Calculated properties

- 2H-aluminium nitride, defect pair of a Ge dopant on an Al site and a Ge dopant on an Al site, charge -1, spin 1/2, about Cs symmetry, nucleus: Al with 4 N at 1.82 to 1.90 Å, 4.42 Å from the atom with the most spin, mean of 2 alike: DFT-HSE06 (remark: this charge is never the stable one; the isotropic part lacks core polarization) isotropic component of the aluminum-27 hyperfine interaction 6.34 MHz, ²⁷Al anisotropic hyperfine constant b (A∥ = a + 2b) 0.18 MHz
- α-aluminium oxide in R-3c, defect pair of a N dopant on an O site and an interstitial Cu atom, charge +1, spin 1/2, about C1 symmetry, nucleus: Al with 5 O at 1.87 to 1.98 Å and 1 N at 1.99 Å, 3.6 Å from the atom with the most spin: PBEsol on HSE06 geometries (remark: the isotropic part lacks core polarization) isotropic component of the aluminum-27 hyperfine interaction 20.8 MHz, ²⁷Al anisotropic hyperfine constant b (A∥ = a + 2b) 2.42 MHz